DFT results

| Compound | Symmetry | Theory | V/N [Å³ per atom] |
|---|---|---|---|
| CuBS | R3m, No. 160 | DFT (PBE) | 13.4 |